Simulation summary

We ran PET-OMAD-S+D3(BJ) (machine-learned potential) on AsScSeTe₂ in R3m and found that its lowest optical-branch frequency at the BZ center (negative for an imaginary mode) is 53.73 cm⁻¹.